DFT results

PET-OMat-S (machine-learned potential) gives Mg1 Ni2 Sb2 Ti1 (#122) a G<sub>H</sub> of 59.11 GPa, an E<sub>VRH</sub> of 149.2 GPa, a stiffness matrix element C11 of 181.6 GPa, a stiffness matrix element C12 of 66.82 GPa, a stiffness matrix element C13 of 65.36 GPa and a stiffness matrix element C33 of 180.5 GPa.

EAM (force field) predicts that Co1 Fe3 Ni1 (#160) (remark: not the ground state) has a G<sub>H</sub> of 41.25 GPa, an E<sub>VRH</sub> of 112.7 GPa, a stiffness matrix element C11 of 247.0 GPa, a stiffness matrix element C12 of 103.8 GPa, a stiffness matrix element C13 of 71.01 GPa and a stiffness matrix element C33 of 270.8 GPa.

SevenNet-0 (machine-learned potential) gives MnIn (P4/mmm) a G<sub>H</sub> of 30.98 GPa, an E<sub>VRH</sub> of 82.40 GPa, a stiffness matrix element C11 of 105.2 GPa, a stiffness matrix element C12 of 51.59 GPa, a stiffness matrix element C13 of 80.05 GPa and a stiffness matrix element C33 of 113.9 GPa.

SevenNet-l3i5 (machine-learned potential) predicts that Ni1 Pt2 Ru3 (#8) has a G<sub>H</sub> of 64.40 GPa, an E<sub>VRH</sub> of 178.1 GPa, an isotropic Poisson ratio (VRH) of 0.382, a longitudinal wave speed c<sub>L</sub> in a polycrystal of 4.786 km s⁻¹, a shear sound speed (polycrystalline) of 2.089 km s⁻¹ and a Debye temperature from elastic constants of 290.7 K.

SG4 gives Au1 Ga5 Te8 (#111) a G<sub>H</sub> of 18.03 GPa, an E<sub>VRH</sub> of 46.16 GPa, a stiffness matrix element C11 of 53.65 GPa and a stiffness matrix element C12 of 31.38 GPa.

MACE-MPA-0 (machine-learned potential) gives LuCuO2 (R-3m) a G<sub>H</sub> of 42.58 GPa, an E<sub>VRH</sub> of 115.2 GPa, a stiffness matrix element C11 of 198.0 GPa, a stiffness matrix element C12 of 71.84 GPa, a stiffness matrix element C13 of 92.78 GPa and a stiffness matrix element C33 of 280.9 GPa.

MACE-MPA-0 (machine-learned potential) predicts that B2 Ba1 Co2 (#139) has a G<sub>H</sub> of 47.51 GPa, an E<sub>VRH</sub> of 118.1 GPa, a stiffness matrix element C11 of 183.6 GPa, a stiffness matrix element C12 of 16.75 GPa, a stiffness matrix element C13 of 39.17 GPa and a stiffness matrix element C33 of 134.4 GPa.

PET-MAD-S 1.6 (machine-learned potential) gives C3 Si1 Ta2 W2 (#12) a G<sub>H</sub> of 99.12 GPa, an E<sub>VRH</sub> of 263.6 GPa, an isotropic Poisson ratio (VRH) of 0.330, a longitudinal wave speed c<sub>L</sub> in a polycrystal of 5.370 km s⁻¹, a shear sound speed (polycrystalline) of 2.705 km s⁻¹ and a Debye temperature from elastic constants of 392.7 K.

MACE-MPA-0 (machine-learned potential) predicts that In2 Lu5 O1 Sc1 (#107) has a G<sub>H</sub> of 35.99 GPa, an E<sub>VRH</sub> of 90.17 GPa, a highest Γ-point phonon frequency of the simulation cell of 281.0 cm-1, an energy of mixing ΔE<sub>mix</sub> (reference states: Sc<sub>6</sub>In<sub>2</sub>O and Lu<sub>6</sub>In<sub>2</sub>O, both in space group Fm-3m) of 10.39 meV atom⁻¹, an isotropic Poisson ratio (VRH) of 0.253 and a longitudinal wave speed c<sub>L</sub> in a polycrystal of 3.420 km s⁻¹.

MACE-MPA-0 (machine-learned potential) predicts that In4TiVF2Cl8 (I4/mmm) has a G<sub>H</sub> of 9.16 GPa, an E<sub>VRH</sub> of 23.21 GPa, a highest Γ-point phonon frequency of the simulation cell of 525.3 cm-1, an energy of mixing ΔE<sub>mix</sub> (reference states: In<sub>2</sub>TiFCl<sub>4</sub> and In<sub>2</sub>VFCl<sub>4</sub>, both in space group P4/mmm) of -38.66 meV atom⁻¹, an isotropic Poisson ratio (VRH) of 0.267 and a longitudinal wave speed c<sub>L</sub> in a polycrystal of 2.956 km s⁻¹.

r2SCAN meta-GGA predicts that HfVSn2O8 (Immm) has a G<sub>H</sub> of 103.4 GPa, an E<sub>VRH</sub> of 268.3 GPa, a maximum local spin moment of 0.889 Bohr magnetons, an energy of mixing ΔE<sub>mix</sub> (reference states: VSnO<sub>4</sub> and HfSnO<sub>4</sub>, both in space group Cmmm) of 24.48 meV atom⁻¹, an isotropic Poisson ratio (VRH) of 0.298 and a longitudinal wave speed c<sub>L</sub> in a polycrystal of 7.134 km s⁻¹.

MACE-MPA-0 (machine-learned potential) gives Hf1 P2 Sc2 (#127) a G<sub>H</sub> of 71.54 GPa, an E<sub>VRH</sub> of 177.2 GPa, a stiffness matrix element C11 of 193.2 GPa, a stiffness matrix element C12 of 68.84 GPa, a stiffness matrix element C13 of 69.58 GPa and a stiffness matrix element C33 of 214.9 GPa.